crystal	symmetry	case	theory	remark	result
Zn3Ge	P6_3/mmc	fixed Cu3Ge cell	r²SCAN	-	mean distance to the nearest neighbour 2.570 Å; mean distance from the Zn site to its 12 nearest neighbours 2.596 Å
MnRu5Ga4	P4/mmm	on the lattice of MnCo5Ga4	PBEsol	-	mean distance to the nearest neighbour 2.446 Å; mean distance from the Ru site to its first shell of neighbours 2.541 Å
ordered Mg0.125Zn0.875O	Cm	+1.6% biaxial strain parallel to (100), zero out-of-plane strain	r²SCAN	-	mean distance to the nearest neighbour 1.992 Å; shortest distance from O to its first shell of neighbours 1.980 Å; longest distance from O to its first shell of neighbours 2.011 Å
BiSe2 (bismuth diselenide)	C2/m	-3.6% strain along [010], no Poisson relaxation	HSE06+D3	-	mean distance to the nearest neighbour 2.591 Å; shortest distance from Bi to its first shell of neighbours 2.712 Å; longest distance from Bi to its first shell of neighbours 2.962 Å
Ga4AlAsBi4	Imm2	on the lattice of Ga4AlAsSb4	r²SCAN	-	mean distance to the nearest neighbour 2.606 Å; mean distance from the Bi site to its 4 nearest neighbours 2.657 Å
ScHfAu4Si2	Amm2	-2.4% biaxial strain parallel to (001), zero out-of-plane strain	r²SCAN	-	mean distance to the nearest neighbour 2.574 Å; shortest distance from Si to its first shell of neighbours 2.493 Å; longest distance from Si to its first shell of neighbours 2.945 Å
Fe3Pt	Pm-3n	120° spin configuration	PBEsol	-	mean distance to the nearest neighbour 2.397 Å
Ti2Sn	P6_3/mmc	+3.6% shear, axes [1-100] and [0001]	r²SCAN	-	mean distance to the nearest neighbour 2.757 Å; shortest distance from Ti to its first shell of neighbours 2.730 Å; longest distance from Ti to its first shell of neighbours 3.118 Å
Na3Ba3Sb2Bi	P-62m	+1.2% shear, axes [11-20] and [0001]	HSE06	-	mean distance to the nearest neighbour 3.386 Å; shortest distance from Bi to its first shell of neighbours 3.265 Å; longest distance from Bi to its first shell of neighbours 3.603 Å
NbAs (niobium arsenide)	I4_1md	+1.12% shear, axes [001] and [110]	r²SCAN	-	mean distance to the nearest neighbour 2.619 Å; shortest distance from Nb to its first shell of neighbours 2.619 Å; longest distance from Nb to its first shell of neighbours 2.632 Å
Ga4C3	R-3m	on the lattice of Al4C3	r²SCAN	-	mean distance to the nearest neighbour 1.957 Å; mean distance from the Ga site to its 4 nearest neighbours 2.058 Å
Pb2MnO3	P-3m1	on the lattice of Ba2MnO3	r²SCAN	-	mean distance to the nearest neighbour 2.537 Å; mean distance from the Pb site to its 6 nearest neighbours 2.676 Å
Hg2Mg3SSe4	R3m	+2.4% strain along [0001], no Poisson relaxation	HSE06	-	mean distance to the nearest neighbour 2.589 Å; shortest distance from S to its first shell of neighbours 2.478 Å; longest distance from S to its first shell of neighbours 2.600 Å
B6P5As	Cm	+2.25% shear, axes [001] and [010]	r²SCAN	-	mean distance to the nearest neighbour 1.960 Å; shortest distance from B to its first shell of neighbours 1.936 Å; longest distance from B to its first shell of neighbours 2.055 Å
LaAuSe2	Pc	fixed LaAuS2 cell	r²SCAN	-	mean distance to the nearest neighbour 2.647 Å; mean distance from the Se site to its first shell of neighbours 2.761 Å
UCo2Ge2	P4/mmm	-	PBEsol	-	mean distance to the nearest neighbour 2.456 Å; mean distance from the Co site to its 4 nearest neighbours 2.306 Å
HfMoSn2S8	C2/m	+1.6% biaxial strain parallel to (001), zero out-of-plane strain	r²SCAN	-	mean distance to the nearest neighbour 2.493 Å; shortest distance from Hf to its first shell of neighbours 2.548 Å; longest distance from Hf to its first shell of neighbours 2.555 Å
Fe5Co5PtNi	Imm2	+1% biaxial strain parallel to (001), zero out-of-plane strain	PBEsol	-	mean distance to the nearest neighbour 2.428 Å; shortest distance from Pt to its first shell of neighbours 2.567 Å; longest distance from Pt to its first shell of neighbours 3.001 Å
MgCdHg2S4	Pmm2	fixed MgCdHg2Se4 cell	r²SCAN	-	mean distance to the nearest neighbour 2.617 Å; mean distance from the S site to its 4 nearest neighbours 2.648 Å
CaZn	Cmcm	+3.6% shear, axes [100] and [010]	r²SCAN	-	mean distance to the nearest neighbour 2.838 Å; shortest distance from Ca to its first shell of neighbours 3.076 Å; longest distance from Ca to its first shell of neighbours 3.294 Å
ordered Sn0.5Ge0.5Se	C2/m	+2% strain along [0001], no Poisson relaxation	r²SCAN	-	mean distance to the nearest neighbour 2.894 Å; shortest distance from Sn to its first shell of neighbours 2.999 Å; longest distance from Sn to its first shell of neighbours 3.001 Å
CsFeF6	R-3m	-	r²SCAN	doubtful: two programs disagree under PBEsol	mean distance to the nearest neighbour 1.925 Å; mean distance from the Fe site to its 6 nearest neighbours 1.761 Å
VPtSe2Te2	P-3m1	fixed TaPtSe2Te2 cell	r²SCAN+rVV10	-	mean distance to the nearest neighbour 2.619 Å; mean distance from the V site to its 6 nearest neighbours 2.726 Å
Ca2CdAsBi	Cmc21	on the lattice of Ca2CdSbBi	HSE06	-	mean distance to the nearest neighbour 2.993 Å; mean distance from the As site to its 8 nearest neighbours 3.128 Å
CoRuNi16	C2/m	fixed CoRuCu16 cell	PBEsol	-	mean distance to the nearest neighbour 2.512 Å; mean distance from the Ni site to its 12 nearest neighbours 2.529 Å
C3H5NTe2	P-1	fixed C3H5NSe2 cell	r²SCAN+D3(BJ)	-	mean distance to the nearest neighbour 1.276 Å; mean distance from the Te site to its first shell of neighbours 2.092 Å
ZrTi2C3	Immm	+1.2% shear strain between [100] and [001]	r²SCAN	-	mean distance to the nearest neighbour 2.186 Å; shortest distance from Ti to its first shell of neighbours 2.161 Å; longest distance from Ti to its first shell of neighbours 2.252 Å
Ni2HgGa	P4_2/mmc	fixed Ir2HgGa cell	r²SCAN	-	mean distance to the nearest neighbour 2.618 Å; mean distance from the Ni site to its 12 nearest neighbours 2.802 Å
Ag2CdSiSe2Te2	Fmm2	+2% biaxial strain parallel to (001), zero out-of-plane strain	HSE06	-	mean distance to the nearest neighbour 2.530 Å; shortest distance from Se to its first shell of neighbours 2.313 Å; longest distance from Se to its first shell of neighbours 2.824 Å
CuCr2Te4	Fd-3m	spin arrangement: tetrahedral	PBEsol	-	mean distance to the nearest neighbour 2.560 Å
Mn3FePt4	P2/m	fixed Mn3FeNi4 cell	PBEsol	-	mean distance to the nearest neighbour 2.466 Å; mean distance from the Pt site to its first shell of neighbours 2.595 Å
YNi2B2C	I4/mmm	+1.5% shear strain between [001] and [100]	r²SCAN	-	mean distance to the nearest neighbour 1.853 Å; shortest distance from Ni to its first shell of neighbours 2.072 Å; longest distance from Ni to its first shell of neighbours 2.084 Å